- CmTiO4 (P2/c): r2SCAN meta-GGA Cm 6d electron count per atom (filled states) 1.3, centre of gravity of the filled curium 6d states with respect to the Fermi energy -3.28 eV, Cm 5f electron count per atom (filled states) 6.9, centre of gravity of the filled curium 5f states with respect to the Fermi energy -1.54 eV, occupation n_3d per Ti atom 1.9, titanium 3d band centre (filled states only, Fermi level at zero) -3.35 eV
- NiPbSr3O6 (R-3c): r2SCAN+U magnetization M 0.00 μ_B/atom
- Zn6PdRh (P4/mmm): r2SCAN meta-GGA interband part of Im ε(ω) at a photon energy of 3 eV 10, interband part of Im ε(ω) at a photon energy of 5 eV 7.7
- AlPdMg5 (P4/mmm): r2SCAN meta-GGA interband part of Im ε(ω) at a photon energy of 0.5 eV 63, interband part of Im ε(ω) at a photon energy of 0.75 eV 43, interband part of Im ε(ω) at a photon energy of 1 eV 29, interband part of Im ε(ω) at a photon energy of 1.25 eV 33, interband part of Im ε(ω) at a photon energy of 1.5 eV 38, interband part of Im ε(ω) at a photon energy of 2 eV 22
- Au2Pd5Fe2 (C2/m): r2SCAN meta-GGA logarithmic volume derivative of the magnetic moment 0.23, K 170 GPa
- V3PbCs2F12 (C2/m): HSE06 hybrid DFT theoretical E_g 1.01 eV
- PuAcCaO6 (P-31c): r2SCAN meta-GGA separation of the two highest valence bands in the VBM spin channel 0.19 eV
- Cr3HfGe2 (P6_3/mmc): r2SCAN meta-GGA unscreened Drude ħω_p 1.82 eV, lowest volume plasmon energy E_p 18.83 eV, solar absorptance at zero transmittance 46 %, visible light transmittance of a 10 nm film 19 %, width of the hyperbolic region 0.00 eV, mean ε2 over 800–2500 nm (interband only, no Drude term) 30
- AuHF6 (C2): r2SCAN+rVV10 ΔE(VB1–VB2) 0.08 eV
- In2Ca5Si2 (Cmce): r2SCAN meta-GGA unscreened Drude ħω_p 2.20 eV, minimum principal-axis bare plasma energy ħω_p,min 1.51 eV, lowest volume plasmon energy E_p 11.88 eV, solar absorptance at zero transmittance 49 %, visible light transmittance of a 10 nm film 31 %, width of the hyperbolic region 0.00 eV
- C11H4F3NS (P-1): r2SCAN+rVV10 shifted to the HSE06 gap index of refraction at 589 nm approximately perpendicular to the bc-plane 1.53, n (λ = 589 nm, E at 25° to b) 2.04, refractive index (589 nm, 34° from c) 2.26
- UCs2Br2Cl4 (I4/mmm): r2SCAN+U atomic volume 36.2 Å³ per atom
- Al2PdRh (P4/mmm): r2SCAN meta-GGA zz component of the Al electric-field-gradient tensor in its principal axis system -0.24 ×10²¹ V/m², asymmetry parameter of the electric field gradient at Al 0.00, magnitude of the Al quadrupole coupling constant 0.860 MHz, frequency of the uppermost Al NQR line 0.258 MHz
- Zn5Se4S (P3m1): r2SCAN meta-GGA average volume of zinc atoms by Bader partitioning 14.3 Å^3, average volume of selenium atoms by Bader partitioning 30.4 Å^3, average volume of sulfur atoms by Bader partitioning 27.8 Å^3
- C20H16N6O8S2 (P-1): r2SCAN+rVV10 ΔE(VB1–VB2) 0.70 eV
- K2SrNb6F18 (R-3): r2SCAN shifted to the HSE06 gap theoretical E_onset − E_g 0.00 eV, direct absorption edge (α = 10 μm⁻¹) 2.23 eV, absorption coefficient at 589 nm from direct transitions 0.00 per μm, photovoltaic efficiency limit of a 0.5 μm film from direct optical transitions 8.0 %